Calculations on Ti4MoC5 in R-3m with fully quasi-harmonic phonons in HSE06 (with r2SCAN's k-mesh correction) yield a HSE06 fully quasi-harmonic mean linear CTE at 300 K of 6.4 ×10⁻⁶ K⁻¹. With fully quasi-harmonic phonons in HSE06 (with r2SCAN's k-mesh correction), we obtain for Mg2GeO4 (magnesium orthogermanate) in #227 a HSE06 fully quasi-harmonic mean linear CTE at 300 K of 7.1 ×10⁻⁶ K⁻¹. With HSE06, we obtain for CuAu-I ordered InGaAs2 a HSE06 fully quasi-harmonic mean linear CTE at 300 K of 6.1 ×10⁻⁶ K⁻¹ and a degree of cancellation of the positive part of the thermal expansion by negative-γ phonon modes at 300 K with the HSE06 hybrid functional of 14 %. With fully quasi-harmonic phonons in HSE06 (with r2SCAN's k-mesh correction), we obtain for MgZnS2 in #115 a HSE06 fully quasi-harmonic mean linear CTE at 300 K of 6.4 ×10⁻⁶ K⁻¹. Calculations on chalcopyrite lithium aluminum telluride with fully quasi-harmonic phonons in HSE06 (with r2SCAN's k-mesh correction) yield a HSE06 fully quasi-harmonic mean linear CTE at 300 K of 11.8 ×10⁻⁶ K⁻¹. With fully quasi-harmonic phonons in HSE06 (with r2SCAN's k-mesh correction), we obtain for double perovskite lanthanum magnesium titanate a HSE06 fully quasi-harmonic mean linear CTE at 300 K of 8.8 ×10⁻⁶ K⁻¹. Calculations on ZnInAlO4 in #63 with fully quasi-harmonic phonons in HSE06 (with r2SCAN's k-mesh correction) yield a HSE06 fully quasi-harmonic mean linear CTE at 300 K of 5.0 ×10⁻⁶ K⁻¹. With fully quasi-harmonic phonons in HSE06 (with r2SCAN's k-mesh correction), we obtain for MgZn3Te4 in #121 a HSE06 fully quasi-harmonic mean linear CTE at 300 K of 8.7 ×10⁻⁶ K⁻¹. With fully quasi-harmonic phonons in HSE06 (with r2SCAN's k-mesh correction), we obtain for NiSi2 in Fm-3m a HSE06 fully quasi-harmonic mean linear CTE at 300 K of 10.5 ×10⁻⁶ K⁻¹. Measurements on NiSi2 (Fm-3m) find a linear thermal expansion coefficient of 12.06 10⁻⁶/K. Calculations on TiTa3B8 in P6/mmm with fully quasi-harmonic phonons in HSE06 (with r2SCAN's k-mesh correction) yield a HSE06 fully quasi-harmonic mean linear CTE at 300 K of 6.0 ×10⁻⁶ K⁻¹. With fully quasi-harmonic phonons in HSE06 (with r2SCAN's k-mesh correction), we obtain for BaMg2O3 in #71 a HSE06 fully quasi-harmonic mean linear CTE at 300 K of 12.7 ×10⁻⁶ K⁻¹.